{"formula": "a-InZnO (In:Zn = 1:1)", "case": "O atom (bonded to 4 In; 2.89 Å from the defect) at an O vacancy holding one H (charge +1; as H on metal; the missing O was bonded to 1 In and 3 Zn; nearest metals Zn at 1.7 Å, In at 2.2 Å, Zn at 2.4 Å, Zn at 2.5 Å and In at 3.3 Å)", "xc": "r²SCAN", "remark": "such values missed their lab check; a learned potential made the glass", "electric quadrupole coupling constant C_Q of the O-17 nucleus [MHz]": -2.09, "asymmetry parameter η of the electric field gradient tensor": 0.39}
{"formula": "slab model of the orthorhombic Pca21 HfO2 (100) surface (free-standing, 6 cation layers)", "case": "polar axis c, 1×2 cell, bare, doped with 1 Ti for Hf per 51 Å² cell, dopants in the outermost cation layer", "xc": "one-shot HSE06 on r2SCAN+rVV10 orbitals and geometries", "remark": "the same calculation in r2SCAN+rVV10 missed its lab check; the doped film is only metastable with the dopants in the middle", "segregation energy ΔE_seg with respect to the slab's middle layers (negative values favour segregation) [eV per Ti]": -0.771}